First-principles data

In2BaTe4 in Cccm, No. 66; DD-r2SCANH with spin-orbit coupling; E_g^dir − E_g (DD-r2SCANH) 0.27 eV
Mg4TeSe2S in P-4m2, No. 115; DD-r2SCANH with spin-orbit coupling; E_g^dir − E_g (DD-r2SCANH) 0.00 eV
InMg2AsN4 in Pmn21, No. 31; DD-r2SCANH with spin-orbit coupling; E_g^dir − E_g (DD-r2SCANH) 0.06 eV
BeZnSe2 in I-42d, No. 122; DD-r2SCANH with spin-orbit coupling; E_g^dir − E_g (DD-r2SCANH) 0.00 eV
Hf7Ba2O16 in R-3, No. 148; DD-r2SCANH with spin-orbit coupling; E_g^dir − E_g (DD-r2SCANH) 0.21 eV
AlGaCu2O4 in P-3m1, No. 164; DD-r2SCANH with spin-orbit coupling; E_g^dir − E_g (DD-r2SCANH) 1.02 eV
Zn4TeSe3 in Pmn21, No. 31; DD-r2SCANH with spin-orbit coupling; E_g^dir − E_g (DD-r2SCANH) 0.00 eV
monazite-type praseodymium orthovanadate; DD-r2SCANH (remark: 4f levels left out); E_g^dir − E_g (DD-r2SCANH) 0.09 eV
Ba3Ge2P4 in P21/c, No. 14; DD-r2SCANH with spin-orbit coupling; E_g^dir − E_g (DD-r2SCANH) 0.10 eV
Cd3CaSe4 in P-43m, No. 215; DD-r2SCANH with spin-orbit coupling; E_g^dir − E_g (DD-r2SCANH) 0.00 eV
Ru2Ge3 in Pbcn, No. 60; DD-r2SCANH with spin-orbit coupling; E_g^dir − E_g (DD-r2SCANH) 0.00 eV
Ca3VN3 in Cmcm; DD-r2SCANH; E_g^dir − E_g (DD-r2SCANH) 0.00 eV
strontium scandate in Cmcm, No. 63; DD-r2SCANH with spin-orbit coupling; E_g^dir − E_g (DD-r2SCANH) 0.11 eV
Y2GeO5 in C2/c; DD-r2SCANH with spin-orbit coupling; E_g^dir − E_g (DD-r2SCANH) 0.00 eV
HfSi2O6 in P42/mnm; DD-r2SCANH with spin-orbit coupling; E_g^dir − E_g (DD-r2SCANH) 0.00 eV
Ga2HgSe2 in R-3m, No. 166; DD-r2SCANH with spin-orbit coupling; E_g^dir − E_g (DD-r2SCANH) 0.05 eV